Simulation summary

compound & symmetry & case & functional & WF [eV] \\
\hline
NiRu₂Y₃ & P4/mmm, tetragonal & (110) slab, 9.5-Å-thick slab & MVS & 3.6 \\
SnPdAuAg & P3m1, trigonal & (112̄0) slab, 6.2-Å-thick slab & r2SCAN+D3(BJ)+SOC & 4.4 \\